DFT results

compound, space group, system, method, remark, result
InSc2Mg, No. 47, "neutral Sc vacancy, supercell of 32 atoms", HSEsol, -, electronic DOS in a window of about ±0.4 eV centered on the Fermi energy 0.586 states/eV per atom
GaCoGe, No. 129, "Au incorporated on the Co sublattice, sublattice concentration 1/8", BEEF-vdW, -, electronic DOS in a window of about ±0.4 eV centered on the Fermi energy 0.440 states/eV per atom; spin polarisation near the Fermi level -7.28 %; total spin magnetic moment of the cell 4.446 μB; largest local spin magnetic moment μ_spin 0.679 μB
PdSbF6, No. 225, "neutral Sb vacancy, supercell of 32 atoms", HLE17, -, electronic DOS in a window of about ±0.4 eV centered on the Fermi energy 0.787 states/eV per atom
AlCu4Sr2Ge3, No. 21, "Li incorporated on the Cu sublattice (site 3 of 3), sublattice concentration 1/12", HSE06, -, electronic DOS in a window of about ±0.4 eV centered on the Fermi energy 0.365 states/eV per atom
VTiSrO5, No. 15, -, r2SCAN+D3(BJ)-ATM, -, electronic DOS in a window of about ±0.4 eV centered on the Fermi energy 0.215 states/eV per atom; spin polarisation near the Fermi level 88.46 %; largest local spin magnetic moment μ_spin 0.703 μB
Nb3HfCa4N8, No. 166, "O incorporated on the N sublattice (next to 3 Ca and 3 Nb), 6.25% O doping", PBEsol, -, electronic DOS in a window of about ±0.4 eV centered on the Fermi energy 0.309 states/eV per atom
Hf6CN5, C2/m, -, PBEsol, -, electronic DOS in a window of about ±0.4 eV centered on the Fermi energy 0.266 states/eV per atom
double perovskite OsCoSr2O6, No. 87, -, BEEF-vdW, -, electronic DOS in a window of about ±0.4 eV centered on the Fermi energy 0.645 states/eV per atom; spin polarisation near the Fermi level 14.42 %; largest local spin magnetic moment μ_spin 2.638 μB
RhPdCuAl, F-43m, "neutral Rh-on-Pd antisite, 32-atom cell", N12, -, electronic DOS in a window of about ±0.4 eV centered on the Fermi energy 0.448 states/eV per atom
MnW2B2, No. 127, -, r²SCAN, not the ground state, electronic DOS in a window of about ±0.4 eV centered on the Fermi energy 0.336 states/eV per atom; spin polarisation near the Fermi level -7.43 %; largest local spin magnetic moment μ_spin 2.580 μB
Cr3W, No. 225, "neutral Cr vacancy (next to 8 Cr), supercell of 32 atoms", HSE06, doubtful, electronic DOS in a window of about ±0.4 eV centered on the Fermi energy 0.509 states/eV per atom
MgZr3N, Pm-3m, "neutral Mg-on-Zr antisite, 35-atom cell", r2SCAN+rVV10+SOC, -, electronic DOS in a window of about ±0.4 eV centered on the Fermi energy 0.518 states/eV per atom
Al2Co9V, No. 123, "neutral Al vacancy, supercell of 48 atoms", PBEsol, doubtful, electronic DOS in a window of about ±0.4 eV centered on the Fermi energy 1.333 states/eV per atom; largest local spin magnetic moment μ_spin 1.540 μB
TaMnNi3Rh3, Amm2, -, PBEsol+SOC, -, electronic DOS in a window of about ±0.4 eV centered on the Fermi energy 1.016 states/eV per atom; largest local spin magnetic moment μ_spin 3.350 μB; magnitude of the largest atomic orbital magnetic moment 0.034 μB
Ni2Ru2CoRh, No. 8, -, HSE06, -, electronic DOS in a window of about ±0.4 eV centered on the Fermi energy 0.529 states/eV per atom; spin polarisation near the Fermi level 1.14 %; largest local spin magnetic moment μ_spin 2.279 μB
Ti5V7, P-3m1, -, HSE06, -, electronic DOS in a window of about ±0.4 eV centered on the Fermi energy 1.516 states/eV per atom